{"formula": "V_O–N complex near the a-SiO2/a-InGaZnO4 interface, model 2", "case": "distance from interface 1 into the amorphous InGaZnO4: 0.5 Å", "xc": "HISS", "remark": "one site in one model; a metastable level in HSE06; includes a wider rearrangement of the stack; the same calculation in HSE06 missed its lab check", "(+3/+2) charge transition level above the a-InGaZnO4 VBM [eV]": 1.30, "(+2/+1) charge transition level above the a-InGaZnO4 VBM [eV]": 1.77}
{"formula": "oxygen vacancy near the a-Al2O3/a-InGaZnO4 interface", "case": "z = 5.1 Å into a-Al2O3 (z = 0 at interface 2), bonding neighbors: 3 Al", "xc": "HISS", "remark": "one site in one model; one charge is only metastable; the same calculation in HSE06 missed its lab check", "(+1/0) charge transition level above the a-InGaZnO4 VBM [eV]": 3.79}
{"formula": "oxygen vacancy near the a-HfO2/a-InGaZnO4 interface", "case": "5.2 Å from interface 2 in a-InGaZnO4, coordinated by 1 Ga and 2 In", "xc": "r²SCAN", "remark": "one site in one model; a metastable level in HSE06; the glass itself may hold the carrier; includes a wider rearrangement of the stack; not converged with the cell's size; the same calculation in HSE06 missed its lab check", "(+1/0) charge transition level above the a-InGaZnO4 VBM [eV]": 0.98}